interstitial O near the interface of amorphous HfO2 on amorphous SiO2, 0.7 Å into the amorphous SiO2 from interface 2, bonded to 1 Hf + 1 Si at charge 0, bonded to 2 Hf + 1 Si at charge -2
functional: HSE06
remark: one site in one model; a metastable level; the defect moves or rebonds away from this site; its depth differs with its charge; this method missed its lab check
(0/-1) charge transition level above the VBM of amorphous HfO2: 2.15 eV
E_CBM(a-HfO2) − ε(0/-1): 3.41 eV
(0/-1) charge transition level above the VBM of amorphous SiO2: 2.62 eV
E_CBM(a-SiO2) − ε(0/-1): 4.85 eV

near-interface oxygen vacancy in a-HfO2/a-Al2O3, 5.1 Å into the amorphous Al2O3 from interface 2, at a site bonded to 3 Al
functional: HISS
remark: one site in one model; a metastable level in HSE06; not converged with the cell's size; a lower structure may be missing; the same calculation in HSE06 missed its lab check
(+2/+1) charge transition level above the VBM of amorphous HfO2: 4.21 eV